Calculated properties

According to r2SCAN, Ba4Hf3O10 [I4/mmm] has a bulk modulus B of 143 GPa.
At the r2SCAN level, NaCd2F5 [Cmcm] shows an electron occupation of the 4d subshell per cadmium atom of 10, a centroid of the occupied Cd 4d PDOS (E_VBM = 0) of -4.90 eV, an electron occupation of the 2p subshell per fluorine atom of 5.8 and a centroid of the occupied F 2p PDOS (E_VBM = 0) of -1.68 eV.